Calculated properties

According to PET-OMAD-S (machine-learned potential), V substituting for Mo in WMoO6 [P4/nmm] (1 in 4) has a substitution energy E_sub of 0.6 eV. According to PBE+D3(BJ), monoclinic BiS₃Sb₃Te₃ [Cm, No. 8] has a cell parameter a of 19.22 Å, a unit cell dimension b of 4.110 Å, a c-axis length of 7.084 Å, a D_calc of 6.306 g/cc, a mean nearest-neighbour distance of 2.853 Å and a ∠(a, c) of the conventional cell of 97.47 deg. At the DFT (LDA) level, a (100)-oriented tetragonal Al₄Sr surface [I4/mmm, No. 139] (t_film = 11.0 Å) (remark: doubtful: it includes the strain energy of another functional's geometry) shows a surface energy per unit area of 1.0 J/m2. According to DFT-PBE, a neutral Ti vacancy in rock-salt TiN [Fm-3m] (32-atom cell) (remark: doubtful: the k-mesh, or the interpolation on it, may be too coarse) has a mean density of states in a window of roughly ±0.4 eV centred on EF of 0.399 states/eV per atom. According to DFT-PBEsol, body-centered cubic magnesium has a D_calc of 1.804 g/cc and a Mg–neighbour distance averaged over the 8 closest atoms of 3.075 Å. In experiments on Mg (P63/mmc), the density is 1730 kg/m³ (298 K). According to PET-OMAD-S (machine-learned potential), CdSnP2 [P3m1] has an E_form of 0.0 eV per atom. As measured, CdSnP2 (I-42d) has a formation enthalpy of -0.233 eV/atom. According to DFT-PBE, a (112̄0)-oriented trigonal Al₃AsSb₂ surface [P3m1, No. 156] (t_film = 4.3 Å) has a conduction band minimum below the vacuum level of 3.7 eV. According to PBEsol+U, a (010)-oriented orthorhombic N₂OTi₂ surface [Cmc2₁, No. 36] (t_film = 12.1 Å) has a VBM depth below vacuum of 4.3 eV. According to DFT-HSE06, rhombohedral yttrium scandate (YScO₃) [R32, No. 155] has a theoretical largest Eg near the Fermi energy of 6.183 eV and a theoretical energy gap between occupied and unoccupied states of 6.183 eV. In the lab, YScO3 (phase not stated) shows a band gap of 5.8 eV (film, co-sputtered on Ge). According to PET-OMAD-S (machine-learned potential), a neutral C vacancy (next to 1 Hf, 2 Nb and 3 Ta) in HfTa2NbC4 [C2/m] (32-atom cell, from the pure elements) has an E_form of 0.6 eV. According to PBE0@PBE, a 2D sheet of rhombohedral indium monoselenide (InSe) [R3m, No. 160] (3-layer slab) has a theoretical Eg^dir of 2.007 eV. As measured, bulk InSe (rhombohedral, R3m) has a smallest direct gap of 1.35 eV. At the HSE06@PBE level, Cd substituting for Zn in Li4Zn4As3P [P-43m] (1 in 8) shows a theoretical largest Eg near the Fermi energy of 1.633 eV and a theoretical energy gap between occupied and unoccupied states of 1.633 eV. According to DFT-PBEsol, a (100)-oriented orthorhombic GePdPtSi surface [Pmn2₁, No. 31] (t_film = 7.1 Å) has a mean density of states in a window of roughly ±0.2 eV centred on EF of 0.390 states/eV per atom. At the DFT-PBE level, Ga2S2Te [I41md] shows a theoretical largest Eg near the Fermi energy of 2.037 eV and a theoretical energy gap between occupied and unoccupied states of 2.037 eV. At the PET-OMAD-S (machine-learned potential) level, a sheet of Ti2S3Se [Cm] (1 layer) (remark: doubtful: it includes the strain energy of another functional's geometry) shows an E_form of -1.2 eV per atom. According to DFT-PBEsol, a (112̄0)-oriented trigonal HgNPSn surface [P3m1, No. 156] (t_film = 3.9 Å) has a conduction band minimum below the vacuum level of 3.6 eV. At the PBE+D3(BJ) level, the (100) surface of GaAl2AsSb2 [Imm2] (6.4 Å film) (remark: doubtful: it includes the strain energy of another functional's geometry) shows a surface energy per unit area of 0.8 J/m2. At the DFT-PBEsol level, orthorhombic AsNb₂P [Imm2, No. 44] shows an E_form of -0.9 eV per atom. At the RPBE level, the (110) surface of Ti2GaAl [Pmmm] (6.9 Å film) shows an electron work function of 4.2 eV. According to DFT-PBEsol, epsilon-FeSi-type nickel monosilicide has an electronic DOS g(EF) of 0.311 states/eV per atom. At the DFT-PBEsol level, a (112̄0)-oriented rhombohedral BrPSbTl surface [R3m, No. 160] (t_film = 4.0 Å) shows a conduction band minimum below the vacuum level of 3.6 eV. According to PBE+D3(BJ), a 2D sheet of monoclinic O₆Sn₅Zn [Pm, No. 6] (2-layer slab) (remark: doubtful) has a conduction band minimum below the vacuum level of 3.1 eV. According to PBE+D3(BJ), C on the N site in SD-Li₂NO₂P (doped with 25% carbon) has a M_tot per cell of 1 μ_B and a largest atomic spin magnetic moment of 0.362 μ_B. According to DFT-PBE, HP3-silicon disulfide has a theoretical largest Eg near the Fermi energy of 3.264 eV and a theoretical energy gap between occupied and unoccupied states of 3.264 eV. According to GFN1-xTB (tight binding), Al substituting for Si (next to 1 Ge and 3 Si) in GeSi3 [P2/m] (1 in 24) has a theoretical energy gap between occupied and unoccupied states of 0.000 eV. At the DFT-PBEsol level, a (101̄0)-oriented hexagonal rhodium monoboride surface (t_film = 11.6 Å) shows a mean nearest-neighbour distance of 2.081 Å, a separation of the film's two opposite outermost atomic planes of 10.51 Å and a separation of the closest pair of atoms of 1.952 Å. According to DFT-PBE, a (112̄0)-oriented trigonal CaI₆LaNa surface [P312, No. 149] (t_film = 15.9 Å) has a surface energy per unit area of 0.1 J/m2. At the SevenNet-0 (machine-learned potential) level, Ga on the Si site (next to 1 Ge and 3 Si) in trigonal GeSi₂ [P3̄m1, No. 164] (biaxial ε∥ = -1.2% in (0001) ({111} in cubic indices), 1/36 substitution) shows a substitution energy E_sub of 0.1 eV. At the HSE06@PBE level, a (100)-oriented orthorhombic CN₄Si₂ surface [Aea2, No. 41] (t_film = 11.1 Å) shows a theoretical electronic band gap of 5.1 eV. According to MACE-MPA-0 (machine-learned potential), the (11-20) surface of LiGaGe [P63mc] (4.2 Å film) has a surface energy per unit area of 0.6 J/m2. At the DFT-PBE level, a neutral Mg vacancy (site 3 of 4) in hexagonal magnesium sulfide (MgS) [P6₃mc, No. 186] (64 atoms/cell) shows a M_tot per cell of 2 μ_B and a largest atomic spin magnetic moment of 0.552 μ_B. At the DFT-PBE level, WMo2Si6 [C222] (remark: doubtful: it includes the strain energy of another functional's geometry) shows an E_form of -0.4 eV per atom.